* Sn4C2TeSe (P-6m2): DFT (LDA) electronic density of states near the Fermi level (within about 0.2 eV) 0.404 states/eV per atom
* In3NP2 (P3m1): PET-OMat-S (machine-learned potential) formation energy per atom 0.00 eV atom⁻¹
* TaMo3Se8 (P-6m2): r²SCAN+rVV10 calculated bandgap energy 0.00 eV
* CuInSn2O6 (R3), uniaxially strained by -1% along [11-20]: MACE-MPA-0 (machine-learned potential) average volume per atom 12.8 Å³/atom
* AlNiO3 (R3c): DFT (LDA) magnetization M 0.18 μB/atom
* Ba2LiIn7 (P-4m2): DFT (r2SCAN) density ρ 6.110 g/cc, average distance from each atom to its closest neighbor 3.068 Å, lattice parameter a 4.882 Å, length of lattice vector c 12.37 Å, avg. NN distance at the Li site (4 neighbors) 2.920 Å
* CaWSe4 (P2/c): mBEEF (remark: doubtful: it includes the strain energy of another functional's geometry) formation energy per atom -0.68 eV atom⁻¹
* Nb2WVO8 (Cmmm): DFT (r2SCAN) (remark: not the ground state; doubtful: the result may have an error that comes from the set-up or the analysis) largest local spin magnetic moment μ_spin 1.773 Bohr magnetons